Simulation summary

Within DFT-PBEsol, GaY3O6 [Cmc21] (-1% biaxial strain in the (001) plane) is found to have an average volume per atom of 12.9 Å^3/atom.
AlSiO3 [P-31m] (+1% biaxial strain in the (0001) plane) was studied in DFT (r2SCAN), where its harmonic mean of the directional hole effective masses equals 0.860 mₑ, its energy difference ΔE with respect to the unstrained lattice equals 2.716 meV atom⁻¹ and its half-trace of the in-plane stress tensor (compression negative) equals 4.293 GPa.
Within HSE03, Sn2Cu2Rb3Cs [Pm] (+1% biaxial strain in the (010) plane) is found to have a mean density of states in a window of roughly ±0.2 eV centred on EF of 0.595 states/eV per atom.
Within PET-OMat-S (machine-learned potential), Bi2UY [P4/mmm] is found to have an E_form of -0.34 eV atom⁻¹.
Within mBEEF, WYbMg2O6 [R3] (on the lattice of Mg2ScWO6) (remark: 4f levels left out) is found to have a calculated Eg (direct) of 3.880 eV.
Mo2SnHfO10 [P-1] was studied in DFT (r2SCAN), where its E_form equals -2.32 eV atom⁻¹.
Pt3OsY2Si4 [P-4m2] was studied in SevenNet-l3i5 (machine-learned potential), where its average volume per atom equals 17.2 Å^3/atom.
YLaAsSb [R3m] was studied in DFT-PBEsol, where its θD from elastic constants equals 270.4 K.
Ga5FeY [P4/mmm] was studied in HSE03, where its mean density of states in a window of roughly ±0.2 eV centred on EF equals 0.327 states/eV per atom.
Within hybrid DFT (HSE06), CdZn5S6 [R3] (+4.5% uniaxial strain along [11-20], other dimensions held) is found to have an average nearest-neighbor distance ⟨dNN⟩ of 2.391 Å, a shortest S nearest-neighbour distance of 2.365 Å and a longest S bond length in the first coordination shell of 2.562 Å.
ethylene glycol (C2H6O2) was studied in HSE06+D3(BJ), where its average electron effective mass equals 1.48 mₑ.
Ta2ScLuN4O2 [Fmm2] was studied in DFT (r2SCAN), where its photon energy at which the absorption coefficient reaches 10 μm⁻¹ equals 2.343 eV, its R(589 nm) equals 30.90 %, its 589 nm refractive index equals 3.487, its extinction coefficient at 589 nm equals 0.225, its 193 nm refractive index equals 1.893 and its extinction coefficient at 193 nm equals 1.618.